Computed values

1. baddeleyite-type HfO$_2$, C$_\text{O}$–Zr$_\text{Hf}$ complex, net charge +4, oxygen site of coordination number 3, defect symmetry C1: PBEsol at r2SCAN's lattice mean separation of the defect's carbon atom from 2 neighbouring oxygen atoms 1.317 angstrom
2. alpha-quartz O$_2$Si (P3$_2$21, #154), C$_\text{Si}$–Li$_\text{i}$ complex, defect charge -1, C1 point symmetry: HSE06 at r2SCAN's lattice mean separation of the defect's carbon atom from 2 neighbouring oxygen atoms 1.327 angstrom